Task: estimate the r2SCAN+U result for Sc2V4O9 [P2/c].
Answer: formation energy from the elements -3.0 eV/atom

Task: estimate the r²SCAN result for nickel monophosphide [Pbca].
Answer: formation energy from the elements -0.5 eV/atom

Task: estimate the r2SCAN+rVV10 result for strontium hexafluoroaurate [P-4m2].
Answer: formation energy from the elements -1.7 eV/atom

Task: estimate the r²SCAN result for uranium borocarbide [Cmcm].
Answer: formation energy from the elements -0.5 eV/atom